Calculated properties

rVV10 gives ordered Ba₀.₅Sr₀.₅TiO₃ [Pm] (+2.4% biaxial strain in the (100) plane) an electron effective mass m* of 0.63 m_0.
revPBE gives a nanosheet of Al1 H1 O2 (-1.2% uniaxial strain in its plane, at right angles to a shortest lattice vector) an electron effective mass m* of 0.56 m_0.
r²SCAN+D3(BJ) predicts that Cs1 F3 Pb1 [Pm3̄m] (on the lattice of CsCaF3) has an electron effective mass m* of 0.33 m_0.
DFT (LDA) gives cubic perovskite RbMnF₃ [Pm3̄m] an electron effective mass m* of 0.45 m_0.
DFT-r2SCAN gives Ge1 Hf2 O8 Zr1 [P2/m] (-0.5% biaxial strain in the (001) plane) an electron effective mass m* of 0.57 m_0.
DFT-PBE gives tetragonal ZrO₂ an electron effective mass m* of 0.81 m_0.
DFT-PBEsol predicts that ordered Ga₀.₇₅Al₀.₂₅N [P3m1] has an electron effective mass m* of 0.20 m_0.
DFT-PBE gives monoclinic GaAlO3 [C2/m] an electron effective mass m* of 0.32 m_0.
DFT-r2SCAN predicts that ordered Ge₀.₅Si₂.₅N₄ [R3̄m] (at 12 GPa) has an electron effective mass m* of 0.33 m_0.
PBEsol+D3(BJ) predicts that ordered Mg₀.₄Zn₀.₆O [Cm] (+4.5% shear strain between [010] and [001]) has an electron effective mass m* of 0.24 m_0.
r²SCAN+rVV10 predicts that ordered WS₁.₇₅Se₀.₂₅ [Cm] (remark: doubtful) has an electron effective mass m* of 0.48 m_0.
PBEsol+U predicts that goethite (HFeO₂) [Pnma] (+3% biaxial strain in the (010) plane, other dimensions held) (remark: doubtful) has an electron effective mass m* of 3.07 m_0.
DFT-PBEsol gives ordered In₀.₇₅Ga₀.₁₂₅Al₀.₁₂₅N [P3m1] an electron effective mass m* of 0.05 m_0.
WC gives C2 O6 Sn1 [C2] an electron effective mass m* of 0.67 m_0.
DFT-PBE gives C2 Hf1 Si1 [Cm] (+1.2% shear strain between [001] and [010]) (remark: doubtful) an electron effective mass m* of 0.75 m_0.
DFT-PBE gives ferroelectric LiNbO₃ (+0.75% biaxial strain in the (0001) plane) (remark: doubtful) an electron effective mass m* of 1.13 m_0.
DFT-r2SCAN predicts that lanarkite-type Pb₂MoO₅ (-2% uniaxial strain along [010]) has an electron effective mass m* of 1.00 m_0.
rVV10 predicts that ordered W₀.₅Mo₀.₅SeTe [P6̄m2] (+1% biaxial strain in the (0001) plane) has an electron effective mass m* of 0.46 m_0.
DFT-PBE gives ordered RuGe₀.₁₂₅Si₀.₈₇₅ [R3] (remark: doubtful: the gap is so narrow that the bands may be inverted) an electron effective mass m* of 1.08 m_0.
DFT-PBEsol gives Ge2 Sb1 Sc1 Te5 [Cm] (remark: doubtful: the gap is so narrow that the bands may be inverted) an electron effective mass m* of 0.12 m_0.
DFT (LDA) gives C3 Si1 Sn1 [R3m] an electron effective mass m* of 0.21 m_0.
rSCAN gives LuAlO3 [R3c] (+0.8% biaxial strain in the (0001) plane) an electron effective mass m* of 0.40 m_0.
optB88-vdW predicts that ordered Ge₀.₂₅Sn₀.₇₅S₁.₂₅Se₀.₇₅ [Pm] has an electron effective mass m* of 0.15 m_0.
DFT-r2SCAN gives Ba1 Cu2 O2 [I4₁/amd] (-3% biaxial strain in the (100) plane) an electron effective mass m* of 0.35 m_0.
WC predicts that Ge1 Mg1 N2 [P3m1] (remark: doubtful: the gap is so narrow that the bands may be inverted) has an electron effective mass m* of 0.12 m_0.
PBE+D2 gives Cl1 H1 Na2 [R3̄m] an electron effective mass m* of 0.53 m_0.
DFT-PBE predicts that a nanosheet of ordered Ta₀.₅Nb₀.₅SeSI₂ (+1.5% uniaxial strain in its plane, at right angles to a shortest lattice vector) (remark: doubtful) has an electron effective mass m* of 1.02 m_0.
DFT-PBEsol predicts that Mg2LaTaO6 [R-3] (-1% biaxial strain in the (0001) plane) has an electron effective mass m* of 1.41 m_0.
DFT-PBEsol predicts that Mg4 N4 Sn1 [P4̄3m] has an electron effective mass m* of 0.13 m_0.
GLLB-SC gives a nanosheet of ordered Bi₂S₁.₅Te₁.₅ (+0.8% biaxial strain in its plane) an electron effective mass m* of 0.16 m_0.
DFT (LDA) predicts that S2 Sn1 [Fd3̄m] (+2.25% biaxial strain in the (001) plane) has an electron effective mass m* of 0.45 m_0.
DFT-PBE predicts that ordered AlP₀.₇₅As₀.₂₅ [R3m] (-2% uniaxial strain along [1-100]) has an electron effective mass m* of 0.34 m_0.